{"compound": "Lu(TeO3)Br", "space_group": "Pnma", "method": "r²SCAN", "minimum Te–O interatomic distance [Å]": 1.85, "minimum Lu–O interatomic distance [Å]": 2.13, "minimum Lu–Br interatomic distance [Å]": 2.91}
{"compound": "Mn2Pd8Pt", "space_group": "C2/m", "method": "r²SCAN", "minimum Mn–Pd interatomic distance [Å]": 2.70, "minimum Pd–Pt interatomic distance [Å]": 2.73}
{"compound": "La2Ni3IrGe4", "space_group": "P-4m2", "method": "r²SCAN", "minimum Ni–Ge interatomic distance [Å]": 2.41, "minimum Ir–Ge interatomic distance [Å]": 2.48, "minimum La–Ni interatomic distance [Å]": 3.20}
{"compound": "monoclinic Na3Pr2NdSe6", "space_group": "C2/m", "method": "r²SCAN+rVV10", "minimum Nd–Se interatomic distance [Å]": 2.96, "minimum Pr–Se interatomic distance [Å]": 2.98, "minimum Na–Se interatomic distance [Å]": 3.03}